Calculated properties

1. nickel niobate (space group P42/mnm): HSE06 calculated band-gap energy 3.45 eV; vs experimental value: NiNb2O6 (columbite-type orthorhombic, Pbcn): band gap = 2.2 eV